Computed values

formula & case & functional & remark & top of the occupied states relative to that of the polar orthorhombic Pca2_1 film, anion-aligned [eV] & conduction band edge relative to that of the polar Pca21 film, with levels aligned at the anions [eV] \\
\hline
Lu-doped monoclinic HfO$_{2}$ (P21/c) with Lu on 6.25% of cation sites and charge-compensating vacancies on 1.56% of O sites & Hf$_{30}$Lu$_{2}$O$_{63}$ SQS supercell, one configuration, matched to the polar phase's (111) plane at +2% biaxial strain, own lowest-energy orientation & HSE06 on r2SCAN+rVV10 geometries & not checked against measurements & -0.18 & -0.08 \\
antipolar Pbca phase of ZrO$_{2}$ with Lu substituted on 6.25% of the cation sites and 1.56% of the O sites vacant for charge compensation & Zr$_{30}$Lu$_{2}$O$_{63}$ SQS supercell, one configuration, matched to the polar phase's (111) plane at +2% biaxial strain, own lowest-energy orientation & HSE06 on r2SCAN+rVV10 geometries & not checked against measurements & -0.07 & 0.07 \\
La-substituted polar orthorhombic HfO$_{2}$ with La on 6.25% of cation sites and 1.56% of the O sites vacant to compensate it & Hf$_{30}$La$_{2}$O$_{63}$ SQS supercell, one configuration, matched to the polar phase's (111) plane at +1% biaxial strain, own lowest-energy orientation & HSE06 on r2SCAN+rVV10 geometries & not checked against measurements & 0.00 & 0.00 \\
Sc-substituted polar orthorhombic HfO$_{2}$ with Sc on 6.25% of cation sites and 1.56% of the O sites vacant to compensate it & Hf$_{30}$Sc$_{2}$O$_{63}$ SQS supercell, one configuration, matched to the polar phase's (001) plane at -2% biaxial strain, own lowest-energy orientation & HSE06 on r2SCAN+rVV10 geometries & not checked against measurements & -0.09 & -0.03 \\